Simulation summary

## cubic CoSi [P213], phosphorus atoms randomly occupying silicon lattice sites, 12.0 defects per 100 lattice sites, i.e. 24% of the Si sublattice
GGA-PBEsol results
shortest P–P distance: 2.73 Å
d_min(P–Si): 2.66 Å
d_min(P–Co): 2.22 Å
shortest Si–Si distance: 2.63 Å
d_min(Si–Co): 2.27 Å
shortest Co–Co distance: 2.58 Å

## cubic W [Im-3m], phosphorus atoms randomly occupying tungsten lattice sites, concentration of 3.0 per 100 host sites
GGA-PBEsol results
shortest P–P distance: 3.11 Å
d_min(P–W): 2.51 Å
shortest W–W distance: 2.69 Å

## cubic Ir [Fm-3m], phosphorus atoms randomly occupying iridium lattice sites, concentration of 12.0 per 100 host sites
GGA-PBEsol results
remark: many defects may have changed form on relaxing; not fully relaxed
shortest P–P distance: 2.81 Å
d_min(P–Ir): 2.21 Å
shortest Ir–Ir distance: 2.55 Å

## cubic Al [Fm-3m], phosphorus atoms randomly occupying aluminum lattice sites, concentration of 5.8 per 100 host sites
GGA-PBEsol results
shortest P–P distance: 3.22 Å
d_min(P–Al): 2.48 Å
shortest Al–Al distance: 2.73 Å